{"formula": "wurtzite nickel monoxide", "case": "at the lattice parameters of ZnO", "xc": "PBEsol", "magnetic moment [μB/atom]": 0.97}
{"formula": "TiCrN2", "sg": "P4/mmm", "case": "+2.4% biaxial strain in the (110) plane", "xc": "optB86b-vdW", "magnetic moment [μB/atom]": 0.62}
{"formula": "molybdenum rhenium selenide MoReSe₄", "sg": "P6̄m2, #187", "xc": "vdW-DF", "magnetic moment [μB/atom]": 0.09}
{"formula": "lanthanum iron scandium oxide La₂FeScO₆", "sg": "P4/mmm, #123", "case": "pressure: 20 GPa", "xc": "r²SCAN", "magnetic moment [μB/atom]": 0.24}